Computed values

[r2SCAN+U] Ba2BiCoO5 (Cmc21): maximum sphere-projected spin moment = 2.75 μB, stabilization energy of the best altermagnetic state over the best competing magnetic state = -52 meV per magnetic atom
[r²SCAN] ScAu5Zn4 (#123): formation enthalpy = -0.37 eV/atom
[r²SCAN] SrRhPtSi2 (#119): optical dielectric constant (real part, 633 nm) = -4.2, optical dielectric constant (imaginary part, 633 nm) = 12
[r²SCAN] Ti2Ni3Si (#194): Ni quadrupolar coupling magnitude = 0.775 MHz, highest Ni NQR frequency = 0.396 MHz, Vzz(Si) = -1.46 ×10²¹ V/m², EFG asymmetry (Si) = 0.00